{"formula": "Hg2MgZnSe4", "sg": "Ama2", "xc": "PET-MAD-S 1.6 (machine-learned potential)", "transverse speed of sound in a polycrystal [km/s]": 1.669, "elastic Debye temperature [K]": 186.1}
{"formula": "tetragonal Al2 Ge1 S1", "sg": "I-42d", "xc": "PBEsol", "transverse speed of sound in a polycrystal [km/s]": 3.277, "elastic Debye temperature [K]": 388.9}
{"formula": "Rh3Ni3Ru2Al8", "sg": "P4mm", "xc": "PBEsol", "transverse speed of sound in a polycrystal [km/s]": 3.796, "elastic Debye temperature [K]": 540.2}
{"formula": "TaMnIrRh", "sg": "I-4m2", "xc": "PBEsol", "transverse speed of sound in a polycrystal [km/s]": 2.781, "elastic Debye temperature [K]": 381.4}
{"formula": "orthorhombic Ba4 Br1 Ge1 I1 Te1", "sg": "Imma", "case": "100% unlike-species pairs, Imma ordering", "xc": "SevenNet-l3i5 (machine-learned potential)", "transverse speed of sound in a polycrystal [km/s]": 1.446, "elastic Debye temperature [K]": 136.7}
{"formula": "Hg4SSe2Te", "sg": "C2", "xc": "Stillinger-Weber (force field)", "transverse speed of sound in a polycrystal [km/s]": 1.504, "elastic Debye temperature [K]": 164.4}
{"formula": "monoclinic Hg1 K1 Se1", "sg": "C2/m", "xc": "PBEsol", "transverse speed of sound in a polycrystal [km/s]": 1.251, "elastic Debye temperature [K]": 134.4}
{"formula": "VNi2Si3", "sg": "I-42d", "xc": "SevenNet-l3i5 (machine-learned potential)", "transverse speed of sound in a polycrystal [km/s]": 2.651, "elastic Debye temperature [K]": 377.1}
{"formula": "Li2Ba2AsBi", "sg": "Ama2", "xc": "PET-OMAD-S (machine-learned potential)", "transverse speed of sound in a polycrystal [km/s]": 2.090, "elastic Debye temperature [K]": 222.7}
{"formula": "CaLaCo4As4", "sg": "P4/mmm", "xc": "HSE06", "transverse speed of sound in a polycrystal [km/s]": 3.071, "elastic Debye temperature [K]": 397.0}
{"formula": "tetragonal Co1 Ga1 Sc2", "sg": "P4/mmm", "xc": "LDA", "transverse speed of sound in a polycrystal [km/s]": 2.761, "elastic Debye temperature [K]": 367.5}
{"formula": "Li2CdPbO4", "sg": "Imma", "case": "Imma order with 62% unlike pairs", "xc": "SevenNet-l3i5 (machine-learned potential)", "transverse speed of sound in a polycrystal [km/s]": 2.674, "elastic Debye temperature [K]": 388.0}